DFT results

We ran rVV10 on an ultrathin sheet of Ca₂In₂S₅ (bilayer, 180° twist, S on top of S) and found that its calculated smallest direct gap is 0.586 eV.
When LaAu₂Sn₂ (space group #129) is calculated with vdW-DF2 (remark: doubtful: it includes the strain energy of another functional's geometry), the formation energy is -0.32 eV/atom.
We ran DFT (PBEsol) on Fe6Al2N (space group P4/mmm) and found that its volume is 10.7 Å³/atom.
When Ti2Fe4AlGa (space group P4/mmm) (1 + 1 superlattice) is calculated with r2SCAN meta-GGA, the formation energy is -0.14 eV/atom.
When ordered Rb₀.₅K₀.₅O (space group #39) (superlattice, 1/1 stacking) is calculated with SevenNet-0 (machine-learned potential), the bulk modulus is 32 GPa.
We ran WC on PbSnSe2 (space group R3m) and found that its calculated band gap is 0.55 eV.
When Mg₂CrMoN₄ (space group #164) (superlattice, 2/2 stacking) is calculated with HSE06 hybrid DFT, the calculated band gap is 0.00 eV.
We ran HSE06 hybrid DFT on ordered Mg₀.₅Zn₀.₅S₀.₅Se₀.₂₅Te₀.₂₅ (space group #6) (superlattice, 2/2 stacking) and found that its formation energy is -1.07 eV/atom.
When YAgTe₂ (space group #164) is calculated with DFT-LDA, the hole mass (harmonic mean over directions) is 0.215 m_e.
We ran PET-MAD-S 1.6 (machine-learned potential) on ordered Mg₀.₇₅Zn₀.₂₅Se₀.₂₅S₀.₂₅Te₀.₅ (space group #25) (superlattice, 1/1 stacking) and found that its shear modulus (Hill average) is 18.56 GPa, its Young's modulus (Hill average) is 49.04 GPa, its highest zone-centre vibration of the computed cell is 329.7 cm⁻¹, its Poisson's ratio (Hill average) is 0.321, its longitudinal speed of sound in a polycrystal is 4.317 km/s and its transverse speed of sound in a polycrystal is 2.216 km/s.
We ran SCAN+rVV10 on Zr₂CuAsP (space group #156) (superlattice, 2/2 stacking) (remark: doubtful: it includes the strain energy of another functional's geometry) and found that its formation energy is -1.04 eV/atom.
When ordered Mo₀.₅W₀.₅Si₀.₅Ge₁.₅ (space group #38) (superlattice, 1/1 stacking) is calculated with DFT (PBEsol), the density of states within about 0.4 eV of the Fermi level is 0.231 states/eV per atom, the shear modulus (Hill average) is 159.6 GPa, the Young's modulus (Hill average) is 376.3 GPa, the highest zone-centre vibration of the computed cell is 347.6 cm⁻¹, the Poisson's ratio (Hill average) is 0.179 and the longitudinal speed of sound in a polycrystal is 6.372 km/s.